{"formula": "CH4 adsorbed on bare rutile GeO2(110)", "case": "coverage 0.93 per nm², intact", "xc": "r2SCAN+rVV10", "closest nonbonded contact between adsorbate C and surface Ge [Å]": 3.12, "largest C-H bond length change upon adsorption [Å]": 0.005}